{"formula": "Mo₃S₂Se₄", "sg": "#8", "case": "2D sheet, 2-layer-thick film", "xc": "r²SCAN+D3(BJ)", "hole effective mass (harmonic mean over directions) [m₀]": 1.203}
{"formula": "CrAu₆In", "sg": "#123", "case": "neutral point defect Au(In), 32-atom simulation cell, with respect to the elemental phases", "xc": "PET-OMat-S (machine-learned potential)", "remark": "not the ground state", "E_f [eV]": 0.34}